DFT results

| compound | case | method | remark | result |
|---|---|---|---|---|
| added zinc atom in amorphous SiO₂ of normal density made by bond switching | charge +1, Fermi level at mid-gap, mean over cells' lowest sites | r²SCAN | not checked against measurements; the glass is a bond-switching model | solution energy referenced to bulk Zn 2.14 eV; solution energy (atomic Zn reference) 0.67 eV |
| F in place of one Pt atom 2.3 Å below the Pt(111) surface | - | rev-vdW-DF2 | this method missed its lab check on pure metals | reaction energy for substituting F for Pt, consuming HF(g) and yielding ½ H₂(g) and Pt(s) 2.81 eV; segregation energy E_seg with respect to the same type of site at a depth of 4.6 Å (negative if this site is favoured) -0.15 eV |
| clean (112̄0)-oriented InN surface | reaction Zn (adatom) + In (top layer) → Zn (top layer) + In (adatom) (an adatom's exchange into the top layer), 1.40 nm² cell | r²SCAN+rVV10 | not checked against measurements | reaction energy ΔE -0.43 eV |
| gaseous InCpMe2 | name: (cyclopentadienyl)dimethylindium | ωB97M-V//ωB97X-D3(BJ) | - | In 5p character of the added electron's orbital after structural rearrangement of the anion 45 %; In 5s character of the added electron's orbital after structural rearrangement of the anion 22 %; C 2p character of the added electron's orbital after structural rearrangement of the anion 19 %; H 1s character of the added electron's orbital after structural rearrangement of the anion 4 %; fraction of the rearranged anion's excess-electron orbital lying outside the occupied free-atom shells 7 %; root-mean-square (RMS) radius of the attached electron's orbital in the structurally rearranged anion 2.4 Å |
| bare Mo(110) versus amorphous Si3N4 with 4.3 NH2 and 4.3 NH per nm² | initial uptake of tetrakis(dimethylamido)molybdenum after the inhibitor (dimethylamino)trimethylsilane (100 Pa; a full layer wherever it stays), precursor at 10 Pa | transition-state theory on optB88-vdW//r²SCAN+rVV10 (no better than guessing on published processes) | r2SCAN+rVV10 missed its lab check on sticking probabilities; first steps on ideal surfaces, not a film's selectivity; one patch of a glass that a learned potential made; the reference surface relaxed to a lower form; the slab has a lower form; this approach missed its lab check on selectivity; uptake on Mo(110) may be too high | lg of the substrate-to-substrate uptake rate ratio, Mo(110) divided by Si₃N₄, T = 150 °C -12.9; lg of the substrate-to-substrate uptake rate ratio, Mo(110) divided by Si₃N₄, T = 250 °C -10.9; lg of the substrate-to-substrate uptake rate ratio, Mo(110) divided by Si₃N₄, T = 350 °C -9.5 |
| HF adsorbed on GaN(10-10), with one NH2 on each top Ga and one H on each top N | coverage 1.01 per nm², reacted: split into F (unbound) and H (on N), 1 F-H bond opened | RPBE-D3//r²SCAN+rVV10 | not checked against measurements; other products may be lower | energy change on reactive adsorption of the gas-phase molecule (negative if exothermic) -1.04 eV |
| pristine Mo(110) | reaction Hf(NMe2)4 → C8H23HfN4* + H* (by C-H scission; Hf(NMe2)4 = tetrakis(dimethylamido)hafnium) at a full inhibitor layer of pyridine (bound by pyridine → C5H4N* + ½ H2; 4.6 per nm²), less one molecule per cell,, 1.54 nm² cell | r²SCAN+rVV10 | - | C–H distance of the forming or breaking bond in the activated complex 1.58 Å; H–Mo distance of the forming or breaking bond in the activated complex 1.97 Å; C–Mo distance of the forming or breaking bond in the activated complex 3.30 Å |
| elementary step CH₃CH₂CH₂* + * → CH₃CH₂CH* + H* on C54-TiSi₂(111) with Si termination | - | harmonic transition-state theory on RPBE//rev-vdW-DF2 | - | lg(k_fwd/s⁻¹) at 200 °C 4.0; lg(k_fwd/s⁻¹) at 300 °C 5.6; lg(k_fwd/s⁻¹) at 400 °C 6.7; log10 of the reverse rate coefficient in s⁻¹ per surface site at 300 °C, for unit coverages of the reacting species 9.7 |
| Zn_Ta in the outermost atomic layer of Ta(110) | - | rev-vdW-DF2 | - | height of the zinc atom over the uppermost atoms of the pristine surface 0.01 Å; displacement Δr of Zn from its nominal lattice site 0.01 Å; nearest-neighbor Zn–Ta distance 2.80 Å; Bader charge of the zinc atom -0.46 e; max. host atom displacement 0.08 Å |
| amorphous indium zinc oxide with an atomic In:Zn ratio of 1:3 | O atom (bonded to 4 Zn; 3.50 Å from the defect) at interstitial H (charge -1; as a hydroxyl; nearest metals Zn at 2.2 Å, Zn at 2.3 Å, Zn at 2.4 Å, Zn at 2.6 Å and In at 2.8 Å) | r²SCAN | not checked against measurements; a learned potential made the glass; it may ionize in a larger cell; metals trap two of the electrons, and in HSE06 such forms are almost never as stable as charge +1; without the cell's charged background, about 0.2 eV higher per unit of positive charge; with the core hole its sign may differ | O 1s XPS binding energy shift (initial-state approximation) referenced to the mean of all O sites in the defect-free film -0.77 eV; initial-state O 1s core-level binding energy shift relative to the same atom in the defect-free structure -0.70 eV |
| formation of Co(CO)₂(NO)* and CO* from Co(CO)₃(NO)* on the Si-terminated (111) face of CoSi₂ precoated with silicon at 16.1 at./nm² | 1.12 nm² cell | RPBE//rev-vdW-DF2 | the reactant is unbound in this method, so this means little | activation energy from the adsorbed reactant 1.05 eV |
| Pd_Ir in Ir(111) (site depth 2.2 Å) | - | r²SCAN+rVV10 on rescaled rev-vdW-DF2 geometries | the same calculation in rev-vdW-DF2 missed its lab check on pure metals | substitution energy of Pd for Ir relative to bulk Pd and bulk Ir 0.41 eV; segregation energy E_seg with respect to the same type of site at a depth of 4.4 Å (negative if this site is favoured) -0.02 eV |